Calculated properties

hydroxylated α-Al2O3(1-102) surface with 4.1 terminal and 4.1 bridging OH groups per nm², O atom (in C5H7O2; bonded to C, and to Al of the surface; accepting an H bond from O; O-C 1.28 Å, O-surface Al 1.86 Å) of reacted acetylacetone (enol) (split into C5H7O2 (on Al) and H (on O)), adsorbed at an areal density of 0.82/nm² | PBEsol ΔSCF on r2SCAN+rVV10 geometries (remark: not checked against measurements; other products may be lower) | core-level O 1s binding-energy shift (relative to O bonded to C in gaseous Hacac): -0.39 eV
shorted capacitor of polar (Pca21) Hf0.5Zr0.5O2 (001) on Ti-ended TiN(111) and under Al(111), 8 cation planes thick, ordered alloy, rock-salt TiN and fcc Al strained to fit the film, abrupt single-domain model, polarization counted from cubic fluorite, at the top electrode | PBEsol on r2SCAN+rVV10 geometries (remark: the same calculation in r2SCAN+rVV10 missed its lab check; the top electrode is strained by up to 6.9%; an electrode reconstructed; includes any change in the interface's bonding) | change in the electron barrier on polarization switching (pointing away from the electrode minus toward it): -0.42 eV
HfB2 [P6/mmm], Zn_Hf | RPBE on r2SCAN geometries (remark: not checked against measurements; may not be converged with the cell's size) | solution energy (against bulk Zn and bulk Hf): 4.38 eV
adsorbed Mn cluster of size n = 4 on Ag(111), lowest-energy flat-lying configuration | r2SCAN+rVV10 | shortest Mn-Mn distance within the cluster: 2.76 Å | shortest distance to a surface Ag atom: 2.71 Å | net Bader charge on the cluster: 1.47 e | net Hirshfeld spin moment on the cluster: 0.5 μB | adhesion energy against the free cluster frozen in this shape (positive if bound): 6.34 eV